Simulation summary

CNZr₂ (P3̄m1, no. 164) was studied in PBE, where its a equals 3.297 Å and its c-axis lattice parameter equals 16.10 Å.

Within PBEsol, a (100)-oriented Li₂Mg surface (Cmcm, no. 63) (12.2 Å film) is found to have a work function φ of 3.4 eV.

Within r²SCAN, a (0001)-oriented Au₂Ga₂In surface (P6₃/mmc, no. 194) (6.6 Å film) (remark: doubtful: it includes the strain energy of another functional's geometry) is found to have a surface energy σ of 0.7 J m-2.

A neutral O vacancy (4-fold site) in NaLiNb2O6 (R3) (40-atom cell) was studied in HSEsol, where its computed maximum bandgap in the neighbourhood of the Fermi energy equals 3.651 eV and its computed E_gap (HOMO-LUMO) equals 0.633 eV.

a (112̄0)-oriented K₂PtSi₂ surface (P3̄m1, no. 164) (5.7 Å film) was studied in PBEsol (remark: doubtful: the cells may differ in a second way, such as a distortion that only some of them made, so their differences needn't come from the stated change), where its computed direct band gap equals 0.291 eV.

a (111)-oriented Si surface (12.6 Å film, hydrogen-capped) was studied in HSE06@PBE, where its computed band gap equals 1.6 eV. When Si (Fd-3m) is measured, the band gap is 1.14 eV (undoped).

Within PBEsol, AgCl₆LiTc (R3, no. 146) is found to have an a of 6.217 Å and a c-axis lattice parameter of 17.27 Å.

A neutral Rh-on-Cu antisite in CuRh2Se4 (I41/amd) (28-atom cell) was studied in r²SCAN, where its average DOS within approximately ±0.4 eV of the Fermi level equals 0.466 states/eV per atom.

Within PBE+D3, a (110)-oriented zinc-blende BrCu surface (12.1 Å film) is found to have an EA of 4.0 eV.

The (0001) surface of Ni3Sn (P63/mmc) (8.4 Å film) was studied in PBE (remark: doubtful: it includes the strain energy of another functional's geometry), where its surface energy σ equals 1.3 J m-2.

a (001)-oriented rock-salt HfN surface (Fm3̄m, no. 225) (9.0 Å film) was studied in PBE, where its work function φ equals 2.1 eV. Measurements on HfN (Fm-3m) find a work function of 3.7 eV.

AgCo₃Cu₂Sn₂ (Pmm2, no. 25) was studied in PBE, where its total magnetic moment per atom equals 0.4 μB per atom.